DFT results

According to r2SCAN with HSE06 band edges + a hydrogenic model with r2SCAN's band mass, Sr_Cu in cubic Cu2O (Pn-3m, cubic) (remark: spin-orbit coupling matters here, and is left out; this method missed its lab check) has a transition level above valence band (+1/0) of 1.88 eV and a transition level below conduction band (+1/0) of 0.15 eV.

According to HSEsol, a vacancy of Ca next to interstitial H in CaF2 (Fm-3m) (in its lowest form at each charge) (remark: not checked against measurements) has a transition level above valence band (0/-1) of 1.48 eV, a pressure coefficient of the transition level's height above the valence band (0/-1) of 30 meV/GPa and a pressure coefficient of the transition level's depth below the conduction band (0/-1) of 39 meV/GPa.